First-principles data

r2SCAN gives Hf4SnPbAs6 (No. 121) a lowest zone-center optical phonon frequency (negative if imaginary) of 34.21 1/cm. PBEsol predicts that TaW2Nb (Pm) has a lowest zone-center optical phonon frequency (negative if imaginary) of 138.5 1/cm, an electron-phonon coupling constant λ of 0.316 and an electron mean free path at 300 K of 12.68 nm.